Q: What does HSE06 hybrid DFT give for the Ge–vacancy complex (Ge_Al–V_Al) in AlN (aluminum nitride) (charge 0, spin 1, about C1 symmetry, nucleus: Al with 4 N at 1.87 to 1.92 Å, 4.59 Å from the atom with the most spin) (remark: the isotropic part lacks core polarization)?
A: The isotropic ²⁷Al hyperfine coupling a is -13.8 MHz and the axial ²⁷Al hyperfine coupling b (A∥ = a + 2b) is 0.45 MHz.

Task: estimate the HSE06 hybrid DFT result for an Ag atom occupying an Al lattice site in sapphire (Al2O3) (charge +1, spin 1/2, about C1 symmetry, nucleus: Al with 6 O at 1.82 to 1.99 Å, 2.85 Å from the atom with the most spin) (remark: the isotropic part lacks core polarization).
Answer: isotropic ²⁷Al hyperfine coupling a -7.17 MHz and axial ²⁷Al hyperfine coupling b (A∥ = a + 2b) 0.41 MHz